vacancy-compensated Be-doped Pca2₁ HfO₂, Be on 3.12% of cation sites and vacancies on 1.56% of O sites, (111) growth plane, -2% biaxial strain, disorder represented by a single quasi-random Hf₃₁BeO₆₃ supercell / r2SCAN+rVV10 / mean Bader charge on Be atoms 1.76 e / mean Bader charge on Hf atoms 2.72 e / mean Bader charge on O atoms -1.37 e